Q: What does HSE06 hybrid DFT give for orthorhombic Sr2MgSb2 in Cmc2_1, No. 36?
A: The cell length a is 4.769 Å, the b is 17.85 Å, the unit-cell edge length c is 8.032 Å, the ρ is 4.303 g/cm³, the average nearest-neighbor distance is 3.050 Å and the smallest first-neighbour distance of antimony is 2.837 Å.